formula	case	functional	remark	result
splitting of surface-bound SiH₂I₂ into surface-bound SiHI₂ and one hydrogen adatom on the Si termination of C54-TiSi₂(111) precovered with CH₃CH(CH₃)O at an areal density of 4.4 nm⁻²	supercell area of 1.36 nm²	RPBE//rev-vdW-DF2	not checked against measurements; the surface itself rearranges; the layer rearranges into a lower form than its reference; an adsorbed state may be short-lived; the layer rearranges into a higher form than its reference, and a lower one may exist; the layer has a lower arrangement that the search missed; the search may have missed a lower arrangement of the layer	reaction energy at infinite separation of the adsorbed species 2.36 eV
Ge(110), with one H on each top Ge atom	etch step (*Ge)(*GeH)GeBr2 → the surface without it + GeBr2(g) (GeBr2 leaving; once the site has reacted with 1 HBr), 1.36 nm² cell	r2SCAN+rVV10	this method missed its lab check on desorption	energy change on reaction to the separated products 0.72 eV; desorption energy of the gas-phase product 0.66 eV
reaction Ru(Me-amd)(CO)2* → Ru(Me-amd)(CO)* + CO* on Al/Ru-terminated RuAl(110)	Me-amd: N,N'-dimethylacetamidinate	rev-vdW-DF2	this method puts whole depositions too far uphill	reaction energy at infinite separation of the adsorbed species -0.12 eV
hydroxylated hexagonal La2O3(0001), with 10.0 OH per nm²	etch step *La + *OH + HCl(g) → *La-Cl + H2O(g) (HCl turning OH into H2O), cell area 1.20 nm²	HSE06-D3(BJ)//r2SCAN+rVV10	not checked against measurements; the surface has many forms, and lower ones may exist; the surface is metastable, as it has a lower form	ΔE (separated reactants → separated products) -1.45 eV; E(adsorbed products) − E(separated reactants) -1.74 eV
hydroxylated monoclinic HfO₂ (1̄11) with terminal and bridging OH densities of 2.3 and 2.3 nm⁻² respectively	reaction O-H* + ZnMe2 → O-ZnMe* + CH4 (first ligand exchange), cell area 1.31 nm²	r2SCAN+rVV10	not checked against measurements; the reference surface relaxed to a lower form	ΔE_rxn (separated reactants → separated products) -1.57 eV; ΔE_rxn from separated reactants to products still adsorbed on the surface -1.76 eV; desorption energy of the gas-phase product 0.19 eV
reaction Zr(MeCp)2* → Zr(MeCp)* + (MeCp)* on Si-terminated ZrSi2(021) (axes c < a < b)	-	r2SCAN+rVV10//rev-vdW-DF2	this method puts whole depositions too far uphill	reaction energy at infinite separation of the adsorbed species -0.33 eV
*Al(CH₃)₃Cl + *Cu → *Al(CH₃)₂Cl + *Cu(CH₃) on CuAl₂(101) (θ phase, Al/Cu-terminated)	-	r2SCAN+rVV10//rev-vdW-DF2	this method puts whole depositions too far uphill	reaction energy at infinite separation of the adsorbed species -0.72 eV
ZnSnO₃ in non-crystalline form	reaction Zn-O + NH3 → Zn-NH2 + H-O of one molecule with one Zn-O bond, at one 1.92 Å bond between the attacked Zn (bonded to 4 O) and the leaving O (bonded to 2 Zn and 1 Sn, at 123° and 125° to the bond), selected for its low transition state	PBE0-D3(BJ) on r2SCAN+rVV10 geometries	the same calculation in r2SCAN+rVV10 missed its lab check on reaction energies; a learned potential made the glass; other bonds change too; the search is unsure in glasses with a metal; the attacked bond doesn't fully break	reaction energy ΔE referenced to the isolated molecule and the bare glass, negative if favorable 0.78 eV
reaction of adsorbed AlF with adsorbed H to form adsorbed Al and adsorbed HF on Rh(100)	-	rev-vdW-DF2	this method puts whole depositions too far uphill	reaction energy at infinite separation of the adsorbed species 2.10 eV
dissociation of CHC* into C2* and H* on the Si-terminated NbSi₂(101̄2) surface precovered with 11.7 Si atoms/nm²	supercell area of 1.53 nm²	optB88-vdW//rev-vdW-DF2	not checked against measurements; the surface itself rearranges; the layer rearranges into a lower form than its reference; the layer has a lower arrangement that the search missed	reaction energy at infinite separation of the adsorbed species 0.47 eV
surface reaction Al(iPr-amd)(CH₃)(a) → Al(CH₃)(a) + iPr-amd(a) on a slab of Al-terminated Ni₂Al₃(101̄1)	iPr-amd: N,N'-diisopropylacetamidinate	RPBE//rev-vdW-DF2	this method puts whole depositions too far uphill	reaction energy at infinite separation of the adsorbed species -0.73 eV
clean Si₀.₇₅Ge₀.₂₅(001)-(2×1), coherently strained to the Si lattice constant (−1.0%)	reaction Ga (adatom) + Si (top layer) → Ga (top layer) + Si (adatom) (an adatom's exchange into the top layer), 2.36 nm² supercell	rev-vdW-DF2//r2SCAN+rVV10	not checked against measurements; a bare dimer is flat rather than buckled in some state; one random arrangement of the alloy	energy of reaction 0.64 eV
reaction Al(CH3)3* → Al(CH3)2* + CH3* on Al/Ni-terminated NiAl(110) precovered with 3.0 Me-amd per nm²	1.64 nm² cell, Me-amd: N,N'-dimethylacetamidinate	RPBE//rev-vdW-DF2	this method puts whole depositions too far uphill	reaction energy at infinite separation of the adsorbed species 2.07 eV
(110) facet of α-PdCl₂	ligand transfer Cl* + Hacac → acac* + HCl, which hands acac to a top Pd atom (originally bonded to 4 Cl), 1.55 nm² supercell	RPBE//r2SCAN+rVV10	not checked against measurements; the product has a lower form	ΔE_rxn (separated reactants → separated products) 1.61 eV; product desorption energy -0.47 eV
elementary step SiBr(CH₃)₂* + * → Si(CH₃)₂* + Br* on W(110)	-	rev-vdW-DF2	not checked against measurements	reaction energy at infinite separation of the adsorbed species -3.06 eV
TiF₄* + SiH₃* -> TiF₃* + SiH₃F* on Si/Ti-terminated Ti₅Si₃ (0001)	-	rev-vdW-DF2	this method puts whole depositions too far uphill; the program warned about an electronic state	reaction energy at infinite separation of the adsorbed species -0.19 eV
the reaction cyclo[CCH(O)CH2CH2CHCHCH2CH2]* → cyclo[CCH(O)CH2CH2CCHCH2CH2]* + H* on Ir(100)	-	rev-vdW-DF2	not checked against measurements	reaction energy at infinite separation of the adsorbed species -0.58 eV
reaction Al(iPr-amd)Cl2* → Al(iPr-amd)Cl* + Cl* on Al/Cu-terminated η2-CuAl(001) (axes b < c < a)	iPr-amd: N,N'-diisopropylacetamidinate	RPBE//rev-vdW-DF2	this method puts whole depositions too far uphill	reaction energy at infinite separation of the adsorbed species -0.23 eV
bare Si(001)-(2×1) surface, biaxial strain +1.5%	reaction Sn (adatom) + Si (top layer) → Sn (top layer) + Si (adatom) (an adatom's exchange into the top layer), 2.44 nm² supercell	RPBE//r2SCAN+rVV10	not checked against measurements	energy of reaction 0.23 eV
elementary step SiH₃CH₃* → SiH₂CH₃* + H* on CoSi(100) (Co/Si termination, CO precoverage 3.4 nm⁻²)	supercell area of 1.17 nm²	optB88-vdW//rev-vdW-DF2	not checked against measurements	reaction energy at infinite separation of the adsorbed species -0.11 eV
reaction Hf(CH3)2Cp2* + H* → Hf(CH3)2(Cp)* + CpH* on Hf/N-terminated HfN(100)	-	rev-vdW-DF2	this method puts whole depositions too far uphill; an adsorbed state has a lower form, perhaps behind a barrier	reaction energy at infinite separation of the adsorbed species -1.13 eV
(0001) face of 4H-SiC with one hydrogen atom bonded to every surface silicon atom	etch step (*C)3Si• + FNO(g) → (*C)3SiF + NO(g) (the dangling bond taking F from FNO), cell area 0.98 nm²	HSE06-D3(BJ)//r2SCAN+rVV10 with a CCSD(T) cluster correction	not checked against measurements; on the hexagonally stacked one of this polytype's two terraces	ΔE (separated reactants → separated products) -4.20 eV; desorption energy of the gas-phase product 0.11 eV
step SiClN(CH₃)₂* → N(CH₃)₂* + SiCl* on the tetragonal polymorph of MoSi₂, (110) facet, Mo/Si-terminated	-	r2SCAN+rVV10//rev-vdW-DF2	not checked against measurements	reaction energy at infinite separation of the adsorbed species 0.49 eV
amorphous SiOCN with 11 at.% H (Si₄₀O₄₀N₁₈C₁₀H₁₄ model)	reaction Si-O + HBr → Si-Br + H-O of one molecule with one Si-O bond, minimum encountered when sampling such bonds	rev-vdW-DF2 on r2SCAN+rVV10 geometries	the same calculation in r2SCAN+rVV10 missed its lab check on reaction energies; the glass is a bond-switching model	reaction energy ΔE referenced to the isolated molecule and the bare glass, negative if favorable -0.09 eV